DFT results

compound  case  functional  remark  thermochemical onset at 0 K [eV]
gas-phase electron-impact dissociative ionization NBr3 + e⁻ → Br⁺ + NBr2 + 2e⁻  -  B2GP-PLYP-D3(BJ)//ωB97X-D3(BJ)  not checked against measurements  12.84
reaction VO(OH)2(g) + e⁻ → V(OH)2⁺(g) + O(g) + 2e⁻  -  B2GP-PLYP-D3(BJ)//ωB97X-D3(BJ)  not checked against measurements  13.85
gas-phase dissociative ionization e⁻ + SiHMeCl → SiHCl + CH3⁺ + 2 e⁻  -  r2SCAN-D4//ωB97X-D3(BJ)  not checked against measurements  12.74
gas-phase dissociative electron attachment e⁻ + Ir(thd) → Ir + thd⁻  thd: 2,2,6,6-tetramethyl-3,5-heptanedionato  ωB97M-V//ωB97X-D3(BJ)  not checked against measurements; includes a large, rough spin-orbit shift  0.39
the gas-phase dissociative ionization e⁻ + SiMe(OSiH3) → SiMe⁺ + SiH3O + 2 e⁻  -  r2SCAN-D4//ωB97X-D3(BJ)  not checked against measurements  12.31
the gas-phase dissociative electron attachment e⁻ + GeH(OMe)2 → GeH(OMe) + OCH3⁻  -  r2SCAN-D4//ωB97X-D3(BJ)  not checked against measurements  0.77
gas-phase ion-pair formation e⁻ + SiMeCl3 → SiCl3⁻ + CH3⁺ + e⁻  -  CCSD(T)//ωB97X-D3(BJ)  not checked against measurements  10.91
gas-phase dissociative electron attachment e⁻ + AlF3(OMe2) → AlF2(OMe2)⁻ (as loosely held pieces) + F  -  PBE0-D3(BJ)//ωB97X-D3(BJ)  not checked against measurements  5.68